r²SCAN+D3(BJ) gives a Sb dopant on a S site in 1T-NbS2 (substitution level 1/18) an electronic density of states near the Fermi level (within about 0.4 eV) of 0.472 states/eV per atom.

BEEF-vdW gives the (010) surface of CuBSSe (Cc) (3.6 Å thick layer) an ionization potential (IP) of 5.80 eV.